Task: estimate the DFT-PBEsol result for tetragonal LaAgZnAl₂ (#119).
Answer: electrical resistivity at 300 K 16.4 μΩ cm

Q: What does DFT-r2SCAN give for tetragonal AgCuZn₂ (#139)?
A: The electrical resistivity at 300 K is 4.6 μΩ cm.